Compound  Space group  Method  Result
BaSO3  Pm  DFT (r2SCAN)  bulk-to-shear modulus ratio 2.91; v_l 4.19 km/s; shear wave velocity 2.04 km/s; average sound velocity 2.29 km/s; θ_D 266 K; theoretical minimum κ_L 0.70 W m⁻¹ K⁻¹
Li3BrCl2  Fdd2  DFT (r2SCAN)  hull distance 8 meV atom⁻¹; energy of cohesion 3.40 eV per atom; density 2.17 g/cc
RbRhS2  R-3m  DFT (r2SCAN)  m_e* (∥ ab) 0.38 m0; conduction-band effective mass along c 0.73 m0
Sr3PtCu  P21/m  DFT (r2SCAN)  absorptive part of the interband relative permittivity at 3 eV 6.8; absorptive part of the interband relative permittivity at 5 eV 3.3